First-principles data

Formula, System, Theory, Remark, Result
gaseous chlorine (Cl2), "Cl atom (bonded to Cl; one of 2 alike), isolated molecule", all-electron r2SCAN ΔSCF on r2SCAN+rVV10 geometries, -, Cl 2p3/2 binding energy shift relative to Cl bonded to H in gas-phase HCl 0.51 eV
bare monoclinic HfO2(001), "Cl atom (bonded to Zr, and to Hf of the surface; one of 2 alike) of intact adsorbed ZrCl4, coverage 0.95 per nm²", PBEsol ΔSCF on r2SCAN+rVV10 geometries, "not checked against measurements; the surface is metastable, as it has a lower form; partly dissociated, with a bond stretched by over 18%; a bond of the surface opens", Cl 2p3/2 binding energy shift relative to Cl bonded to Zr in gas-phase ZrCl4 -1.83 eV
"(100)-oriented Si0.5Ge0.5 with a bare surface (tilted dimers, p(2×2) superstructure)", "Cl atom (in CH3AlCl; bonded to Al, and to Si of the surface) of reacted AlMe2Cl (split into CH3AlCl (on Ge and Si) and CH3 (on Si)), adsorbed at an areal density of 0.82/nm²", r2SCAN ΔSCF on r2SCAN+rVV10 geometries, not checked against measurements; one random arrangement of the alloy; other products may be lower, EB(Cl 2p3/2) minus EB of Cl bonded to Al in gaseous AlMe2Cl -0.39 eV; initial-state part of the Cl 2p3/2 shift (relative to Cl bonded to Al in gaseous AlMe2Cl) 2.16 eV; final-state (screening) part of the Cl 2p3/2 shift (relative to Cl bonded to Al in gaseous AlMe2Cl) -2.55 eV
α-cristobalite SiO2(101) with 4.9 single silanols per nm², "Cl atom (in CH3Cl3Ta; bonded to Ta; accepting an H bond from O; one of 3 alike) of the adsorbed product of the step O-TaCl4* + AlMe3 → O-TaMeCl3* + AlMe2Cl (earlier: TaCl5 binds at O-H and loses Cl as HCl), coverage 0.61 per nm²", r2SCAN ΔSCF on r2SCAN+rVV10 geometries, not checked against measurements; the product may have lower forms, "Cl 2p3/2 binding energy shift with respect to the mean Cl bonded to Ta in the free TaCl5 molecule (5 atoms) -1.00 eV; initial-state part of the Cl 2p3/2 BE shift, referenced to Cl bonded to Ta in gaseous TaCl5, mean over 5 such atoms -0.41 eV; ΔEFS(Cl 2p3/2) relative to the mean over 5 Cl atoms bonded to Ta in gaseous TaCl5 -0.59 eV"
"bare Si(100), with buckled dimers (p(2×2))", "Cl atom (bonded to Si of the surface) of reacted MoO2Cl2 (split into ClMoO2 (on Si) and Cl (on Si)), coverage 0.85 per nm²", PBEsol ΔSCF on r2SCAN+rVV10 geometries, not checked against measurements; other products may be lower, Cl 2p3/2 binding energy shift relative to Cl bonded to Mo in gas-phase MoO2Cl2 -2.55 eV
pristine copper (110) substrate, "Cl atom (bonded to 2 Cu of the surface) of the adsorbed product of the step SiH2Cl2 → SiH2Cl* + Cl*, adsorbed at an areal density of 0.93/nm²", RPBE ΔSCF on r2SCAN+rVV10 geometries, not checked against measurements; the product may have lower forms, "BE(Cl 2p3/2) + Φ(adsorbate-free surface) − BE(Cl 2p3/2, Cl bonded to Si in SiH2Cl2 gas) -4.02 eV"
partially F-terminated AlN(0001) (three F to every four top Al atoms), "Cl atom (bonded to Zr; one of 2 alike) of intact adsorbed ZrCl4, adsorbed at an areal density of 1.00/nm²", r2SCAN ΔSCF on r2SCAN+rVV10 geometries, not checked against measurements; the slab has an unscreened polarization field; a bond of the surface opens, "Cl 2p3/2 binding energy shift relative to Cl bonded to Zr in gas-phase ZrCl4 -1.13 eV; initial-state component of the Cl 2p3/2 binding energy shift with respect to Cl bound to Zr in gaseous ZrCl4 -0.14 eV; Cl 2p3/2 core-level shift minus its initial-state part, relative to Cl bonded to Zr in gas-phase ZrCl4 -0.99 eV"
pristine (010) facet of Pnma NiSi (smallest lattice constant b), "Cl atom (bonded to Al, and to Si of the surface) of intact adsorbed AlMeCl2, adsorbed at an areal density of 0.89/nm²", r2SCAN ΔSCF on r2SCAN+rVV10 geometries, "not checked against measurements; the thin slab distorts; the surface is metastable, as it has a lower form; at best metastable, as a reacted form is lower", "core-level Cl 2p3/2 binding-energy shift (relative to Cl bonded to Al in gaseous AlMeCl2, after adding the adsorbate-free surface's work function) -1.67 eV; initial-state part of the Cl 2p3/2 shift (relative to Cl bonded to Al in gaseous AlMeCl2, after adding the adsorbate-free surface's work function) 1.17 eV; final-state (screening) part of the Cl 2p3/2 shift (relative to Cl bonded to Al in gaseous AlMeCl2, after adding the adsorbate-free surface's work function) -2.84 eV"
pristine tungsten (110) substrate, "Cl atom (bonded to 3 W of the surface; one of 4 alike) of reacted SnCl4 (split into Sn (on W) and 4 × Cl (on W)), adsorbed at an areal density of 0.88/nm²", PBEsol ΔSCF on r2SCAN+rVV10 geometries, not checked against measurements; other products may be lower, "BE(Cl 2p3/2) + Φ(adsorbate-free surface) − BE(Cl 2p3/2, Cl bonded to Sn in SnCl4 gas) -1.71 eV"
pristine molybdenum (110) substrate, "Cl atom (bonded to Al, and to 2 Mo of the surface) of intact adsorbed AlMeCl2, adsorbed at an areal density of 0.89/nm²", r2SCAN ΔSCF on r2SCAN+rVV10 geometries, "not checked against measurements; at best metastable, as a reacted form is lower", "core-level Cl 2p3/2 binding-energy shift (relative to Cl bonded to Al in gaseous AlMeCl2, after adding the adsorbate-free surface's work function) -1.93 eV; initial-state part of the Cl 2p3/2 shift (relative to Cl bonded to Al in gaseous AlMeCl2, after adding the adsorbate-free surface's work function) 1.25 eV; final-state (screening) part of the Cl 2p3/2 shift (relative to Cl bonded to Al in gaseous AlMeCl2, after adding the adsorbate-free surface's work function) -3.18 eV"
clean anatase TiO2(101) surface, "Cl atom (bonded to Si; one of 5 alike) of intact adsorbed Si2Cl6, adsorbed at an areal density of 0.86/nm²", PBEsol ΔSCF on r2SCAN+rVV10 geometries, "not checked against measurements; at best metastable, as a reacted form is lower", Cl 2p3/2 binding energy shift relative to Cl bonded to Si in gas-phase Si2Cl6 -0.65 eV
pristine gold (111) substrate, "Cl atom (in ClMoO2; bonded to Mo) of the adsorbed product of the step MoO2Cl2 → MoO2Cl* + Cl*, adsorbed at an areal density of 0.86/nm²", PBEsol ΔSCF on r2SCAN+rVV10 geometries, not checked against measurements; the real surface's full reconstruction is left out; the product may have lower forms, "BE(Cl 2p3/2) + Φ(adsorbate-free surface) − BE(Cl 2p3/2, Cl bonded to Mo in MoO2Cl2 gas) -2.98 eV"
bare Pd(111), "Cl atom (in Cl4Mo; bonded to Mo, and to Pd of the surface; one of 4 alike) of the adsorbed product of the step MoCl5 → MoCl4* + Cl*, coverage 0.95 per nm²", RPBE ΔSCF on r2SCAN+rVV10 geometries, not checked against measurements; may be in another magnetic state; the product may have lower forms, "BE(Cl 2p3/2) + Φ(adsorbate-free surface) − BE(Cl 2p3/2, Cl bonded to H in HCl gas) -4.36 eV"